Simulation summary

formula & functional & remark & result \\
\hline
amorphous Ta65Al27Hf8 oxide & r2SCAN+rVV10 & a learned potential made the glass & harmonic heat capacity (500 K) 0.396 J/(g K); harmonic heat capacity (600 K) 0.412 J/(g K) \\
amorphous Al50Si24Zr14Hf12 oxynitride with 9% N & r2SCAN+rVV10 & a learned potential made the glass & harmonic heat capacity (100 K) 0.184 J/(g K); harmonic heat capacity (150 K) 0.300 J/(g K); harmonic heat capacity (200 K) 0.399 J/(g K); harmonic heat capacity (250 K) 0.479 J/(g K); harmonic heat capacity (300 K) 0.543 J/(g K); harmonic heat capacity (400 K) 0.632 J/(g K) \\
amorphous Al77Y12K11 oxide & r2SCAN+rVV10 & a learned potential made the glass & harmonic heat capacity (100 K) 0.244 J/(g K); harmonic heat capacity (150 K) 0.392 J/(g K); harmonic heat capacity (200 K) 0.517 J/(g K); harmonic heat capacity (250 K) 0.618 J/(g K); harmonic heat capacity (300 K) 0.698 J/(g K); harmonic heat capacity (400 K) 0.807 J/(g K) \\
a-(ZnO)$_{0.839}$(In$_2$O$_3$)$_{0.075}$(SnO$_2$)$_{0.086}$ & r2SCAN+rVV10 & a learned potential made the glass & harmonic heat capacity (100 K) 0.215 J/(g K); harmonic heat capacity (150 K) 0.305 J/(g K); harmonic heat capacity (200 K) 0.372 J/(g K); harmonic heat capacity (250 K) 0.420 J/(g K); harmonic heat capacity (300 K) 0.454 J/(g K); harmonic heat capacity (400 K) 0.495 J/(g K) \\
amorphous 72HfO$_2$·28WO$_3$ & r2SCAN+rVV10 & a learned potential made the glass & harmonic heat capacity (100 K) 0.124 J/(g K); harmonic heat capacity (150 K) 0.180 J/(g K); harmonic heat capacity (200 K) 0.223 J/(g K); harmonic heat capacity (250 K) 0.256 J/(g K); harmonic heat capacity (300 K) 0.281 J/(g K); harmonic heat capacity (400 K) 0.314 J/(g K) \\
Co$_{50}$Fe$_{39}$B$_{11}$ amorphous alloy & r2SCAN meta-GGA & a learned potential made the glass & harmonic heat capacity (500 K) 0.455 J/(g K); harmonic heat capacity (600 K) 0.462 J/(g K) \\
a-Ga$_{11}$Ge$_{40}$Se$_{49}$ & r2SCAN+rVV10 & a learned potential made the glass & harmonic heat capacity (100 K) 0.229 J/(g K); harmonic heat capacity (150 K) 0.275 J/(g K); harmonic heat capacity (200 K) 0.297 J/(g K); harmonic heat capacity (250 K) 0.308 J/(g K); harmonic heat capacity (300 K) 0.315 J/(g K); harmonic heat capacity (400 K) 0.321 J/(g K) \\
amorphous Al50Ba24Hf18La8 oxynitride with 22% N & r2SCAN+rVV10 & a learned potential made the glass & harmonic heat capacity (500 K) 0.461 J/(g K); harmonic heat capacity (600 K) 0.479 J/(g K) \\
a-Si$_{29}$C$_{71}$ (at.%, density 2.052 g/cm³) & r2SCAN+rVV10 & a learned potential made the glass & harmonic heat capacity (100 K) 0.215 J/(g K); harmonic heat capacity (150 K) 0.390 J/(g K); harmonic heat capacity (200 K) 0.549 J/(g K); harmonic heat capacity (250 K) 0.685 J/(g K); harmonic heat capacity (300 K) 0.800 J/(g K); harmonic heat capacity (400 K) 0.977 J/(g K) \\
amorphous 33.3B$_2$O$_3$·66.7SiO$_2$ & r2SCAN+rVV10 & a learned potential made the glass; the cells have voids & harmonic heat capacity (100 K) 0.301 J/(g K); harmonic heat capacity (150 K) 0.450 J/(g K); harmonic heat capacity (200 K) 0.582 J/(g K); harmonic heat capacity (250 K) 0.696 J/(g K); harmonic heat capacity (300 K) 0.796 J/(g K); harmonic heat capacity (400 K) 0.956 J/(g K) \\
amorphous Ti73Hf27 oxide & r2SCAN+rVV10 & a learned potential made the glass & harmonic heat capacity (500 K) 0.571 J/(g K); harmonic heat capacity (600 K) 0.592 J/(g K) \\
a-As$_{11}$Te$_{28}$Se$_{61}$ & r2SCAN+rVV10 & a learned potential made the glass & harmonic heat capacity (500 K) 0.267 J/(g K); harmonic heat capacity (600 K) 0.268 J/(g K) \\
amorphous Zr62Nb24Hf14 oxide & r2SCAN+rVV10 & a learned potential made the glass & harmonic heat capacity (500 K) 0.504 J/(g K); harmonic heat capacity (600 K) 0.521 J/(g K) \\
a-In$_{12}$As$_{38}$Te$_{50}$ & r2SCAN+rVV10 & a learned potential made the glass & harmonic heat capacity (500 K) 0.232 J/(g K); harmonic heat capacity (600 K) 0.233 J/(g K) \\
amorphous 64.1HfO$_2$·25.4ZrO$_2$·10.5La$_2$O$_3$ & r2SCAN+rVV10 & a learned potential made the glass & harmonic heat capacity (500 K) 0.361 J/(g K); harmonic heat capacity (600 K) 0.372 J/(g K) \\
amorphous 56.5HfO$_2$·30.5ZrO$_2$·7.3Al$_2$O$_3$·5.6Nb$_2$O$_5$ & r2SCAN+rVV10 & a learned potential made the glass & harmonic heat capacity (100 K) 0.137 J/(g K); harmonic heat capacity (150 K) 0.211 J/(g K); harmonic heat capacity (200 K) 0.270 J/(g K); harmonic heat capacity (250 K) 0.315 J/(g K); harmonic heat capacity (300 K) 0.348 J/(g K); harmonic heat capacity (400 K) 0.391 J/(g K) \\
amorphous 74.2HfO$_2$·15.1La$_2$O$_3$·10.7Al$_2$O$_3$ & r2SCAN+rVV10 & a learned potential made the glass & harmonic heat capacity (500 K) 0.363 J/(g K); harmonic heat capacity (600 K) 0.375 J/(g K) \\
amorphous Co81Nb14Al5 & r2SCAN meta-GGA & a learned potential made the glass & harmonic heat capacity (100 K) 0.224 J/(g K); harmonic heat capacity (150 K) 0.299 J/(g K); harmonic heat capacity (200 K) 0.337 J/(g K); harmonic heat capacity (250 K) 0.358 J/(g K); harmonic heat capacity (300 K) 0.371 J/(g K); harmonic heat capacity (400 K) 0.384 J/(g K) \\
a-Si$_{0.62}$B$_{0.27}$Ba$_{0.11}$O$_{1.298}$N$_{0.305}$ & r2SCAN+rVV10 & a learned potential made the glass & harmonic heat capacity (100 K) 0.240 J/(g K); harmonic heat capacity (150 K) 0.360 J/(g K); harmonic heat capacity (200 K) 0.463 J/(g K); harmonic heat capacity (250 K) 0.552 J/(g K); harmonic heat capacity (300 K) 0.628 J/(g K); harmonic heat capacity (400 K) 0.746 J/(g K) \\
amorphous As30Ge29Se41 & r2SCAN+rVV10 & a learned potential made the glass & harmonic heat capacity (100 K) 0.220 J/(g K); harmonic heat capacity (150 K) 0.268 J/(g K); harmonic heat capacity (200 K) 0.291 J/(g K); harmonic heat capacity (250 K) 0.303 J/(g K); harmonic heat capacity (300 K) 0.311 J/(g K); harmonic heat capacity (400 K) 0.318 J/(g K) \\
amorphous 57.5HfO$_2$·19.8Y$_2$O$_3$·22.8SiO$_2$ & r2SCAN+rVV10 & a learned potential made the glass & harmonic heat capacity (100 K) 0.146 J/(g K); harmonic heat capacity (150 K) 0.218 J/(g K); harmonic heat capacity (200 K) 0.274 J/(g K); harmonic heat capacity (250 K) 0.316 J/(g K); harmonic heat capacity (300 K) 0.348 J/(g K); harmonic heat capacity (400 K) 0.390 J/(g K) \\
a-B$_{55}$C$_{33}$N$_{12}$ (density 3.109 g/cm³) & r2SCAN+rVV10 & a learned potential made the glass; the glass is under strong stress & harmonic heat capacity (500 K) 1.41 J/(g K); harmonic heat capacity (600 K) 1.58 J/(g K) \\
amorphous Si67La33 oxynitride with 55% N & r2SCAN+rVV10 & a learned potential made the glass & harmonic heat capacity (100 K) 0.174 J/(g K); harmonic heat capacity (150 K) 0.264 J/(g K); harmonic heat capacity (200 K) 0.341 J/(g K); harmonic heat capacity (250 K) 0.405 J/(g K); harmonic heat capacity (300 K) 0.457 J/(g K); harmonic heat capacity (400 K) 0.532 J/(g K) \\
a-B$_{69}$C$_{31}$ (density 2.101 g/cm³) & r2SCAN+rVV10 & a learned potential made the glass & harmonic heat capacity (100 K) 0.172 J/(g K); harmonic heat capacity (150 K) 0.393 J/(g K); harmonic heat capacity (200 K) 0.638 J/(g K); harmonic heat capacity (250 K) 0.871 J/(g K); harmonic heat capacity (300 K) 1.08 J/(g K); harmonic heat capacity (400 K) 1.40 J/(g K) \\
amorphous Mn75B25 & r2SCAN meta-GGA & a learned potential made the glass & harmonic heat capacity (500 K) 0.534 J/(g K); harmonic heat capacity (600 K) 0.543 J/(g K) \\
amorphous Ta57Ti43 oxide & r2SCAN+rVV10 & a learned potential made the glass & harmonic heat capacity (100 K) 0.152 J/(g K); harmonic heat capacity (150 K) 0.230 J/(g K); harmonic heat capacity (200 K) 0.292 J/(g K); harmonic heat capacity (250 K) 0.339 J/(g K); harmonic heat capacity (300 K) 0.374 J/(g K); harmonic heat capacity (400 K) 0.420 J/(g K) \\
a-(In$_2$O$_3$)$_{0.613}$(ZnO)$_{0.387}$ & r2SCAN+rVV10 & a learned potential made the glass & harmonic heat capacity (100 K) 0.176 J/(g K); harmonic heat capacity (150 K) 0.253 J/(g K); harmonic heat capacity (200 K) 0.311 J/(g K); harmonic heat capacity (250 K) 0.352 J/(g K); harmonic heat capacity (300 K) 0.381 J/(g K); harmonic heat capacity (400 K) 0.416 J/(g K) \\
amorphous 55Al$_2$O$_3$·45HfO$_2$ & r2SCAN+rVV10 & a learned potential made the glass & harmonic heat capacity (100 K) 0.153 J/(g K); harmonic heat capacity (150 K) 0.252 J/(g K); harmonic heat capacity (200 K) 0.338 J/(g K); harmonic heat capacity (250 K) 0.408 J/(g K); harmonic heat capacity (300 K) 0.462 J/(g K); harmonic heat capacity (400 K) 0.535 J/(g K) \\
a-Si$_{16}$C$_{51}$N$_{13}$H$_{20}$ (at.%, density 2.572 g/cm³) & r2SCAN+rVV10 & a learned potential made the glass; the alloy has partly unmixed & harmonic heat capacity (500 K) 1.21 J/(g K); harmonic heat capacity (600 K) 1.35 J/(g K) \\
a-Ge$_{34}$Se$_{66}$ & r2SCAN+rVV10 & a learned potential made the glass & harmonic heat capacity (500 K) 0.318 J/(g K); harmonic heat capacity (600 K) 0.320 J/(g K) \\
amorphous Si65N25H10 at 2.596 g/cm³ & r2SCAN+rVV10 & a learned potential made the glass & harmonic heat capacity (100 K) 0.243 J/(g K); harmonic heat capacity (150 K) 0.406 J/(g K); harmonic heat capacity (200 K) 0.543 J/(g K); harmonic heat capacity (250 K) 0.652 J/(g K); harmonic heat capacity (300 K) 0.737 J/(g K); harmonic heat capacity (400 K) 0.855 J/(g K) \\
a-Si$_{66.6}$N$_{33.2}$H$_{0.2}$ (at.%, density 2.9 g/cm³) & r2SCAN+rVV10 & a learned potential made the glass & harmonic heat capacity (100 K) 0.228 J/(g K); harmonic heat capacity (150 K) 0.386 J/(g K); harmonic heat capacity (200 K) 0.517 J/(g K); harmonic heat capacity (250 K) 0.621 J/(g K); harmonic heat capacity (300 K) 0.703 J/(g K); harmonic heat capacity (400 K) 0.818 J/(g K) \\